Simulation summary

monoclinic C14H10Li2O6(001) slab (space group P21/c), terminated by H over H, H and O by r²SCAN+rVV10 → outer atoms move out from slab middle (H) -0.03 Å
trigonal W2MoSe6(0001) slab (space group P3m1), terminated by Se over W, Se, Se and Mo and, on the other side, terminated by Se over W, Se and Se by r²SCAN+rVV10 → mean surface energy 0.20 J/m², cleavage energy 24.5 meV/Å², mean tensile surface stress averaged over directions 0.0 N/m